Computed values

Q: What does G0W0@ωB97X-D3(BJ)//ωB97X-D3(BJ) give for gaseous Se(CF3)Cl (name: chloro(trifluoromethyl)selenium) (remark: not checked against measurements)?
A: The binding energy of occupied level 10, counted from the highest, with levels of like energy grouped is 20.8 eV, the binding energy of occupied level 11, counted from the highest, with levels of like energy grouped is 22.6 eV, the binding energy of occupied level 12, counted from the highest, with levels of like energy grouped is 24.2 eV, the binding energy of occupied level 13, counted from the highest, with levels of like energy grouped is 26.8 eV and the binding energy of occupied level 14, counted from the highest, with levels of like energy grouped is 38.6 eV.

Task: estimate the G0W0@ωB97X-D3(BJ)//ωB97X-D3(BJ) result for gaseous AsH2(NMe2) (name: (dimethylamino)arsine) (remark: not checked against measurements).
Answer: binding energy of occupied level 10, counted from the highest, with levels of like energy grouped 21.3 eV, binding energy of occupied level 11, counted from the highest, with levels of like energy grouped 23.0 eV and binding energy of occupied level 12, counted from the highest, with levels of like energy grouped 27.9 eV